formula & symmetry & system & theory & remark & result \\
\hline
4H-SiC & P63mc & B on Si's site next to a vacancy of Si, on the hexagonal site of Si and the hexagonal site of Si, net spin 1 μB at charge 0 and 0 μB at charge -1 & DD-r²SCAN + one-dimensional multiphonon theory with HSE06 coupling & the same atoms are lower as another defect; may be a broken-symmetry spin state; the spin is unsure; from an extrapolated curve; other routes probably dominate; such values missed their lab check badly, and real capture can be far faster & direct multiphonon electron capture cross-section at 300 K, charge state 0 2.4e-23 cm² \\
β-silicon nitride & #176 & Ag$_{Si}$ center, N↑ − N↓ equivalent to 3 μB at q = 0 and 2 μB at q = -1 & HSE06 + one-dimensional multiphonon theory & from an extrapolated curve; other routes probably dominate; such values missed their lab check badly, and real capture can be far faster & direct multiphonon hole capture cross-section at 300 K, charge state -1 9.2e-15 cm²; direct multiphonon hole capture cross-section at 150 K, charge state -1 1.5e-14 cm²; direct multiphonon hole capture cross-section at 450 K, charge state -1 7.4e-15 cm²; direct multiphonon hole capture coefficient at 300 K for the defect in charge state -1 1.1e-07 cm³/s; E$_a$ of the hole-capture cross-section σ$_p$(T) around 300 K (initial charge state q = -1) -0.02 eV \\
β-gallium(III) oxide & #12 & Te$_{O}$ center, O site surrounded by 3 Ga atoms averaging 1.91 Å away, m$_{tot}$(q = +3) = 1 μB, m$_{tot}$(q = +2) = 0 μB & r²SCAN + one-dimensional multiphonon theory with HSE06 coupling & one charge is never the lowest (negative U); other routes probably dominate; such values missed their lab check badly, and real capture can be far faster & direct multiphonon electron capture cross-section at 300 K, charge state +3 2.3e-21 cm² \\
IGZO & #10 & Re$_{Ga}$ center, ordered cations, spin moment of 1 μB in the +3 charge state and 2 μB in the +2 charge state & HISS + one-dimensional multiphonon theory with HSE06 coupling & other routes probably dominate; depends on where the coupling is taken; such values missed their lab check badly, and real capture can be far faster & direct multiphonon electron capture cross-section at 300 K, charge state +3 7.5e-21 cm² \\
wurtzite gallium(III) nitride & #186 & Rh$_{i}$ center, N↑ − N↓ equivalent to 2 μB at q = +1 and 1 μB at q = 0 & HSE06 + one-dimensional multiphonon theory & one vibration describes it poorly; from an extrapolated curve; such values missed their lab check badly, and real capture can be far faster & direct multiphonon hole capture cross-section at 300 K, charge state 0 2.8e-23 cm²; direct multiphonon hole capture cross-section at 150 K, charge state 0 6.9e-24 cm²; direct multiphonon hole capture cross-section at 450 K, charge state 0 1.3e-22 cm²; direct multiphonon hole capture coefficient at 300 K for the defect in charge state 0 2.8e-16 cm³/s; E$_a$ of the hole-capture cross-section σ$_p$(T) around 300 K (initial charge state q = 0) 0.08 eV \\
diamond cubic Si & Fd-3m & interstitial Mo, net spin 1 μB at charge +1 and 0 μB at charge 0 & r²SCAN + one-dimensional multiphonon theory with HSE06 coupling & the carrier changes its orbital on the way; from an extrapolated curve; other routes probably dominate; such values missed their lab check badly, and real capture can be far faster & direct multiphonon hole capture cross-section at 300 K, charge state 0 3.1e-15 cm² \\
HfO2 & Pca21 & interstitial H, net spin 0 μB at charge +1 and 1 μB at charge 0 & HISS + one-dimensional multiphonon theory with HSE06 coupling & one charge is never the lowest (negative U); from an extrapolated curve; other routes probably dominate; near or past the s-wave limit, so it only shows fast capture; such values missed their lab check badly, and real capture can be far faster & direct multiphonon electron capture cross-section at 300 K, charge state +1 3.3e-15 cm² \\
α-quartz SiO2 & P3221 & Ga on Si's site, net spin 2 μB at charge +1 and 1 μB at charge 0, in a metastable form at charge 0 & HSE06 + one-dimensional multiphonon theory & from an extrapolated curve; such values missed their lab check badly, and real capture can be far faster & direct multiphonon hole capture cross-section at 300 K, charge state 0 3.1e-17 cm²; direct multiphonon hole capture cross-section at 150 K, charge state 0 5.5e-18 cm²; direct multiphonon hole capture cross-section at 450 K, charge state 0 8.5e-17 cm²; direct multiphonon hole capture coefficient at 300 K for the defect in charge state 0 1.8e-10 cm³/s; E$_a$ of the hole-capture cross-section σ$_p$(T) around 300 K (initial charge state q = 0) 0.07 eV \\
zinc blende indium(III) phosphide & #216 & Au$_{In}$ center, N↑ − N↓ equivalent to 1 μB at q = -1 and 0 μB at q = -2 & DD-r²SCAN + one-dimensional multiphonon theory with HSE06 coupling & other routes probably dominate; such values missed their lab check badly, and real capture can be far faster & direct multiphonon electron capture cross-section at 300 K, charge state -1 5.1e-21 cm² \\
C & Fd-3m & Ni on C's site, net spin 3 μB at charge -1 and 2 μB at charge -2 & r²SCAN + one-dimensional multiphonon theory with HSE06 coupling & the carrier changes its orbital on the way; from an extrapolated curve; other routes probably dominate; such values missed their lab check badly, and real capture can be far faster & direct multiphonon electron capture cross-section at 300 K, charge state -1 1.2e-19 cm² \\
monoclinic zirconium dioxide & - & Rh$_{Zr}$ center, N↑ − N↓ equivalent to 0 μB at q = -1 and 1 μB at q = -2 & HSE06 + one-dimensional multiphonon theory & one charge is never the lowest (negative U); such values missed their lab check badly, and real capture can be far faster & direct multiphonon electron capture cross-section at 300 K, charge state -1 6.6e-17 cm²; direct multiphonon electron capture cross-section at 150 K, charge state -1 1.9e-17 cm²; direct multiphonon electron capture cross-section at 450 K, charge state -1 1e-16 cm²; nonradiative electron capture coefficient at 300 K, direct multiphonon emission, for a center initially in charge state -1 4.4e-10 cm³/s; activation energy of the electron capture cross-section near 300 K, charge state -1 0.04 eV \\
sapphire (aluminum oxide) & - & Ir$_{Al}$ center, N↑ − N↓ equivalent to 0 μB at q = 0 and 1 μB at q = -1 & r²SCAN + one-dimensional multiphonon theory with HSE06 coupling & the carrier changes its orbital on the way; from an extrapolated curve; such values missed their lab check badly, and real capture can be far faster & direct multiphonon electron capture cross-section at 300 K, charge state 0 5.3e-15 cm² \\
zinc blende SiGe & - & Ta$_{Si}$ center, ordered-alloy cell, N↑ − N↓ equivalent to 1 μB with defect charge 0 and 2 μB with defect charge -1 & r²SCAN + one-dimensional multiphonon theory with HSE06 coupling & other routes probably dominate; such values missed their lab check badly, and real capture can be far faster & direct multiphonon electron capture cross-section at 300 K, charge state 0 2.3e-24 cm² \\
HZO & #7 & W$_{Hf}$ center, N↑ − N↓ equivalent to 0 μB at q = +2 and 1 μB at q = +1 & r²SCAN + one-dimensional multiphonon theory with HSE06 coupling & the host also self-traps holes; other routes probably dominate; such values missed their lab check badly, and real capture can be far faster & direct multiphonon hole capture cross-section at 300 K, charge state +1 9.2e-24 cm² \\
diamond-cubic Ge & Fd-3m & Pt on Ge's site, net spin 0 μB at charge 0 and 1 μB at charge -1 & HISS + one-dimensional multiphonon theory with HSE06 coupling & the spin is unsure; the carrier changes its orbital on the way; from an extrapolated curve; such values missed their lab check badly, and real capture can be far faster & direct multiphonon electron capture cross-section at 300 K, charge state 0 5.2e-20 cm² \\
hexagonal lanthana & #164 & V$_{O}$ center, 6-coordinate O site, mean O–La bond length 2.73 Å, spin-only moments 0 μB (charge +2) and 1 μB (charge +1), charge +2 in a higher-lying local minimum & DD-r²SCAN + one-dimensional multiphonon theory with HSE06 coupling & from an extrapolated curve; other routes probably dominate; depends on where the coupling is taken; such values missed their lab check badly, and real capture can be far faster & direct multiphonon electron capture cross-section at 300 K, charge state +2 4.7e-20 cm² \\